orthorhombic Al4 Cu1 Pd1 Sc2 [Amm2, orthorhombic]; DFT (r2SCAN); a 6.647 angstrom; unit-cell parameter b 4.149 angstrom; unit-cell edge length c 9.717 angstrom; D_calc 4.558 g cm⁻³; average nearest-neighbour interatomic distance 2.552 angstrom; separation of the closest pair of atoms 2.477 angstrom
orthorhombic In4 Pt1 Sr1 [Cmcm, orthorhombic]; DFT (r2SCAN); a 4.586 angstrom; unit-cell parameter b 17.12 angstrom; unit-cell edge length c 7.527 angstrom; D_calc 8.338 g cm⁻³; average nearest-neighbour interatomic distance 2.890 angstrom; separation of the closest pair of atoms 2.680 angstrom
GaAl3N4 [Cc]; DFT (r2SCAN); a 10.78 angstrom; unit-cell parameter b 6.224 angstrom; unit-cell edge length c 5.392 angstrom
tetragonal Ba3 O9 Ta2 Zr1 [P4/mmm, tetragonal]; DFT (r2SCAN); a 4.128 angstrom; unit-cell edge length c 12.40 angstrom
VCoSi [R-3m]; DFT (r2SCAN); a 3.747 angstrom; unit-cell edge length c 19.68 angstrom; D_calc 5.742 g cm⁻³; average nearest-neighbour interatomic distance 2.335 angstrom; separation of the closest pair of atoms 2.318 angstrom
orthorhombic Pd4 Sb4 Sr3 [Pmmm, orthorhombic]; DFT (r2SCAN); a 4.512 angstrom; unit-cell parameter b 4.632 angstrom; unit-cell edge length c 13.44 angstrom
tetragonal Se4 Si1 Y5 [I4/m, tetragonal]; DFT (r2SCAN); a 9.167 angstrom; unit-cell edge length c 5.776 angstrom
B-vanadium(V) oxide, Cl_{O} defect (site 1 of 3), 10% Cl-doped; DFT (PBEsol); a 12.47 angstrom; unit-cell parameter b 4.647 angstrom; unit-cell edge length c 5.430 angstrom; average bond length at the dopant site (2 nearest neighbors) 2.304 angstrom; ΔV_atom/V_atom 9.012 %
trigonal Al2 Mg3 Pd4 [P3̄m1, trigonal], Ni_{Pd} defect (8-fold site), 1 out of 16; DFT (r2SCAN); a 4.358 angstrom; unit-cell edge length c 8.357 angstrom; average bond length at the dopant site (8 nearest neighbors) 2.606 angstrom; ΔV_atom/V_atom -0.757 %
orthorhombic Co3 Ni1 Si2 [Pmn2₁, orthorhombic], Pd_{Co} defect (site 2 of 3), 1 out of 12; DFT (r2SCAN); a 3.721 angstrom; unit-cell parameter b 4.936 angstrom; unit-cell edge length c 7.027 angstrom; average bond length at the dopant site (13 nearest neighbors) 2.578 angstrom; ΔV_atom/V_atom 2.324 %
orthorhombic magnesium silicon nitride, Sb_{Mg} defect, 1 out of 8; DFT (r2SCAN); a 5.301 angstrom; unit-cell parameter b 6.544 angstrom; unit-cell edge length c 5.070 angstrom; average bond length at the dopant site (4 nearest neighbors) 2.407 angstrom; ΔV_atom/V_atom 3.700 %
trigonal Mg3 Ti1 Zn8 [P3m1, trigonal], Cd_{Mg} defect (next to 4 Mg and 12 Zn), 1 out of 9; DFT (r2SCAN); a 5.092 angstrom; unit-cell edge length c 8.352 angstrom; average bond length at the dopant site (16 nearest neighbors) 3.046 angstrom; ΔV_atom/V_atom 0.086 %
θ-CuGa2 [P4/mmm], Si substituting for Ga, 25% Si; DFT (r2SCAN); a 2.820 angstrom; unit-cell edge length c 5.652 angstrom; average bond length at the dopant site (9 nearest neighbors) 2.630 angstrom; ΔV_atom/V_atom -1.293 %
L10 VIr, Ni_{Ir} defect, 1 out of 16; DFT (r2SCAN); a 2.725 angstrom; unit-cell edge length c 3.644 angstrom; average bond length at the dopant site (12 nearest neighbors) 2.659 angstrom; ΔV_atom/V_atom -0.793 %
orthorhombic Ba4 Ga1 O8 Ta1 [Cmmm, orthorhombic], As_{O} defect (next to 1 Ga and 1 Ta), 1 out of 24; DFT (r2SCAN); a 5.951 angstrom; unit-cell parameter b 13.12 angstrom; unit-cell edge length c 5.967 angstrom; average bond length at the dopant site (2 nearest neighbors) 2.454 angstrom; ΔV_atom/V_atom 6.135 %
orthorhombic Hf2 Mo1 Pt1 Si2 [Pmn2₁, orthorhombic]; DFT (r2SCAN); a 3.722 angstrom; unit-cell parameter b 6.738 angstrom; unit-cell edge length c 7.818 angstrom; D_calc 11.93 g cm⁻³; average nearest-neighbour interatomic distance 2.563 angstrom; separation of the closest pair of atoms 2.448 angstrom